First-principles data

According to WC, a (001) slab of TlI3 [Pnma] (4.8 Å film) has an electron affinity of 3.91 eV.

At the BEEF-vdW level, the (010) surface of GaAlB2P4 [Cm] (7.0 Å film) shows an electron affinity of 4.90 eV.

At the HSE06 level, a (100) slab of Rb2SrSn2Se4 [C2/m] (7.9 Å film) shows an electron affinity of 2.95 eV.

At the HSE12s level, a (010) slab of YWN3 [C2/m] (7.1 Å film) shows an electron affinity of 3.42 eV.

At the PBEsol level, a (010) slab of K2AgAuS2 [C2/m] (6.3 Å film) shows an electron affinity of 2.67 eV.

According to r²SCAN, a (11-20) slab of GaAlSe3 [R3c] (12.9 Å film) (remark: doubtful: the cells may differ in a second way, such as a distortion that only some of them made, so their differences needn't come from the stated change) has an electron affinity of 4.99 eV.

According to r²SCAN, a (110) slab of PbZrO3 [P2_1/c] (8.7 Å film) has an electron affinity of 2.65 eV.

At the HSE06 level, a (11-20) slab of α-Ga2O3 [R-3c] (10.0 Å film) shows an electron affinity of 4.88 eV. In experiments on Ga2O3 (C2/m), the electron affinity is 4 eV.